DFT results

Q: What does r2SCAN with spin–orbit coupling give for YPdIn intermetallic [P-62m] (r2SCAN structure)?
A: The (ρ₀λ)_a, constant mean free path is 25.0 ×10⁻¹⁶ Ω m², the product of bulk resistivity and electron mean free path for current along c, with constant mean free path is 10.1 ×10⁻¹⁶ Ω m² and the ρ_0λ from the directionally averaged conductivity in the constant-mean-free-path approximation is 16.8 ×10⁻¹⁶ Ω m².

Task: estimate the LAK result for NbRhP (niobium rhodium phosphide) [Pnma] (r2SCAN structure, axes b < a < c).
Answer: (ρ₀λ)_a, constant mean free path 18.3 ×10⁻¹⁶ Ω m², resistivity–mean free path product for transport along b, constant-λ approximation 13.9 ×10⁻¹⁶ Ω m², product of bulk resistivity and electron mean free path for current along c, with constant mean free path 17.9 ×10⁻¹⁶ Ω m² and ρ_0λ from the directionally averaged conductivity in the constant-mean-free-path approximation 16.4 ×10⁻¹⁶ Ω m²

Q: What does HSE06 give for LaRuGe (lanthanum ruthenium germanide) [P4/nmm] (r2SCAN structure)?
A: The (ρ₀λ)_a, constant mean free path is 18.4 ×10⁻¹⁶ Ω m², the product of bulk resistivity and electron mean free path for current along c, with constant mean free path is 13.6 ×10⁻¹⁶ Ω m² and the ρ_0λ from the directionally averaged conductivity in the constant-mean-free-path approximation is 16.5 ×10⁻¹⁶ Ω m².

Q: What does LAK give for La6Ge3I5 [C2/m] (r2SCAN structure, axes b < c < a) (remark: without dispersion, so weakly bound layers or chains may lie too far apart)?
A: The ρ_0λ from the directionally averaged conductivity in the constant-mean-free-path approximation is 73.4 ×10⁻¹⁶ Ω m².